Computed values

## Zn3SnHg2S6 (P1), -3.6% uniaxial strain along [100]
HSE06 results
longest distance from Sn to its first shell of neighbours: 2.854 Å
mean transverse strain: 1.531 %